Calculated properties

compound	case	theory	remark	log10 of the surface reaction rate constant relative to the adsorbed state, k in s⁻¹, T = 250 °C
aminated monoclinic HfO2(001), with 3.8 bridging NH2 and 3.8 bridging OH per nm²	reaction Ru(EtCp)2 → Ru(EtCp)* + EtCp* (Ru(EtCp)2 = bis(ethylcyclopentadienyl)ruthenium), 1.06 nm² cell, gas at 10 Pa	transition-state theory on ωB97M-V//r2SCAN+rVV10	r2SCAN+rVV10 missed its lab check on sticking probabilities; a lower path may exist; crowded by its periodic images; the slab has a lower form; with estimated vibrations	-19.4